Task: estimate the PET-OMat-S (machine-learned potential) result for Zn2FeMnY4C2 (No. 139).
Answer: bulk modulus 97 GPa

Q: What does GGA-PBEsol give for PdMo (No. 51)?
A: The formation energy is -0.05 eV per atom.

Task: estimate the DD-RSH-CAM result for In2ScYN4 (No. 25) (-2% uniaxial deformation along [001]).
Answer: theoretical smallest direct gap 2.783 eV

Task: estimate the MACE-MPA-0 (machine-learned potential) result for Ga3BP4 (No. 160).
Answer: elastic constant C44 38.89 GPa, Poisson's ratio (Hill average) 0.293, Vickers hardness (empirical estimate) 6.288 GPa, longitudinal speed of sound in a polycrystal 6.072 km/s, transverse speed of sound in a polycrystal 3.284 km/s and elastic Debye temperature 412.6 K

Task: estimate the GGA-PBEsol result for PdK2O2 (No. 36) (remark: without LO-TO splitting).
Answer: highest zone-center phonon 529 cm⁻¹

Task: estimate the DFT-LDA result for Au7Ni (No. 225).
Answer: density of states within about 0.2 eV of the Fermi level 0.384 states/eV per atom

Q: What does r²SCAN give for NbHfLuO6 (No. 163)?
A: The electron effective mass is 1.45 electron masses.

Task: estimate the HSE result for AlCd2NaS4 (No. 121).
Answer: lowest optical phonon at the zone centre (negative if imaginary) 64.96 cm⁻¹

Q: What does vdW-DF2 give for ordered Sr0.5Ca0.5HfN2 (No. 99)?
A: The theoretical band gap is 1.85 eV.

Q: What does PET-MAD-S 1.6 (machine-learned potential) give for Pt4Ge4TeS3 (R3)?
A: The formation energy is -0.60 eV per atom.

Q: What does SevenNet-l3i5 (machine-learned potential) give for RhNiScSi2 (No. 119)?
A: The lowest optical phonon at the zone centre (negative if imaginary) is 130.0 cm⁻¹.

Q: What does r²SCAN give for ZnRhV (No. 129) (biaxially strained by -2% in the (001) plane)?
A: The volume is 13.2 Å³ per atom.